Within r2SCAN with HSE06 band edges, a F-on-O substitution (F_O) in cristobalite-type BPO₄ is found to have a FWHM at room temperature of the luminescence from hole capture by a centre of charge -1 of 0.92 eV.
A Cr-on-Zn substitution (Cr_Zn) in chalcopyrite-type ZnSiP₂ (in the growth environment that most promotes this defect) was studied in r2SCAN with HSE06 band edges, where its energy of defect formation with the Fermi level at the gap centre equals 0.95 eV.
A K-on-Ba substitution (K_Ba) in rock-salt BaS was studied in DD-RSH-CAM (remark: further charges may be stable), where its ε(1+/1-) − E_v equals 0.81 eV and its E_c − ε(1+/1-) equals 3.08 eV.
Within r2SCAN with HSE06 band edges, a native O interstitial (Oᵢ) in δ-WO₃ is found to have an ε(2+/1+) − E_v of 1.56 eV, an E_c − ε(2+/1+) of 1.41 eV, an ε(1+/0) − E_v of 1.59 eV, an E_c − ε(1+/0) of 1.38 eV, an ε(0/2-) − E_v of 2.48 eV and an E_c − ε(0/2-) of 0.49 eV.
The (110) surface of Nb5Pd4P4 (space group I4/m) (ending in Pd over NbP) was studied in DFT (r2SCAN), where its γ_surf equals 1.59 J/m2.
Within r2SCAN+rVV10 with HSE06 band edges, an In-on-Cd substitution (In_Cd) in CdHgS₂ (space group Pmn2₁, orthorhombic) (in the growth environment that most promotes this defect) is found to have an energy of defect formation with the Fermi level at the gap centre of -0.36 eV.
an AlLu₃O₆(213̄4) slab (space group R3̄, rhombohedral) (terminated by LuO over LuO₂, from the bulk band edges) was studied in hybrid DFT (HSE06), where its valence band maximum below the vacuum level equals 6.33 eV.
Within r2SCAN with HSE06 band edges, a Ca-site vacancy (V_Ca) in aragonite (CaCO₃) (remark: further charges may be stable) is found to have an unpaired electron count at charge -1 of 1 and an unpaired electron count at charge -2 of 0.00.